First-principles data

tetragonal InAsS4 in I-4, no. 82 by HSE06 with spin-orbit coupling where it matters, at 300 K -> HSE06 electron DOS mass 0.82 mₑ
orthorhombic BiNb2O6F in Imma, no. 74 by HSE06 with spin-orbit coupling where it matters, at 300 K -> HSE06 electron DOS mass 0.80 mₑ
Cu2ZnSiSe2S2 in C2 by HSE06 with spin-orbit coupling where it matters, at 300 K -> HSE06 electron DOS mass 0.21 mₑ
stannite Ag2CdGeSe4 by HSE06 with spin-orbit coupling where it matters, at 300 K -> HSE06 electron DOS mass 0.10 mₑ
AgCuZnGeTe4 in I-4 by HSE06 with spin-orbit coupling where it matters, at 300 K -> HSE06 electron DOS mass 0.18 mₑ
2H-WSe2 by HSE06 with spin-orbit coupling where it matters, at 300 K -> HSE06 electron DOS mass 1.62 mₑ
tetragonal silver zinc indium sulfide (AgZn2InS4) in I-4, no. 82 by HSE06 with spin-orbit coupling where it matters, at 300 K -> HSE06 electron DOS mass 0.19 mₑ
orthorhombic bismuth niobium oxide (Bi5Nb3O15) in Pnc2, no. 30 by HSE06 with spin-orbit coupling where it matters, at 300 K -> HSE06 electron DOS mass 1.23 mₑ
monoclinic zinc gold gallium sulfide (ZnAuGaS3) in Cm, no. 8 by HSE06 with spin-orbit coupling where it matters, at 300 K -> HSE06 electron DOS mass 0.17 mₑ
orthorhombic barium gold tin sulfide (BaAu2SnS4) in C222_1, no. 20 by HSE06 with spin-orbit coupling where it matters, at 300 K -> HSE06 electron DOS mass 0.40 mₑ
tetragonal ZnIn2GeP4 in I-42m, no. 121 by HSE06 with spin-orbit coupling where it matters, at 300 K -> HSE06 electron DOS mass 0.37 mₑ
monoclinic Cu2SiTe3 in Cc, no. 9 by HSE06 with spin-orbit coupling where it matters, at 300 K -> HSE06 electron DOS mass 0.42 mₑ
rhombohedral Si2BP in R3m, no. 160 by HSE06 with spin-orbit coupling where it matters, at 300 K -> HSE06 electron DOS mass 1.09 mₑ
ilmenite-type MgGeO3 in R-3 by HSE06 with spin-orbit coupling where it matters, at 300 K -> HSE06 electron DOS mass 0.36 mₑ
monoclinic thallium indium sulfide (TlIn5S6) in P2_1/m, no. 11 by HSE06 with spin-orbit coupling where it matters, at 300 K -> HSE06 electron DOS mass 0.70 mₑ
chalcopyrite ZnSiAs2 by HSE06 with spin-orbit coupling where it matters, at 300 K -> HSE06 electron DOS mass 0.54 mₑ
Ga4SnSb2Se in I-42m by HSE06 with spin-orbit coupling where it matters, at 300 K -> HSE06 electron DOS mass 0.06 mₑ
monoclinic silver magnesium gallium selenide (AgMgGaSe3) in Cm, no. 8 by HSE06 with spin-orbit coupling where it matters, at 300 K -> HSE06 electron DOS mass 0.17 mₑ
tetragonal Ag2InBS4 in I-4, no. 82 by HSE06 with spin-orbit coupling where it matters, at 300 K -> HSE06 electron DOS mass 0.22 mₑ
AgFeCl5 in C2/c by HSE06 with spin-orbit coupling where it matters, at 300 K (remark: without spin-orbit coupling) -> HSE06 electron DOS mass 2.39 mₑ
cubic magnesium molybdenum oxide (MgMo2O4) in Fd-3m, no. 227 by HSE06 with spin-orbit coupling where it matters, at 300 K (remark: without spin-orbit coupling) -> HSE06 electron DOS mass 4.02 mₑ
tetragonal Cd2SnGeP4 in I-4, no. 82 by HSE06 with spin-orbit coupling where it matters, at 300 K -> HSE06 electron DOS mass 0.10 mₑ
tetragonal Ga2SiS in I-42d, no. 122 by HSE06 with spin-orbit coupling where it matters, at 300 K -> HSE06 electron DOS mass 1.13 mₑ
monoclinic Ag2HgSnTe2Se2 in C2, no. 5, carriers: electrons by HSE06 with spin-orbit coupling where it matters, at 300 K -> HSE06 electron DOS mass 0.06 mₑ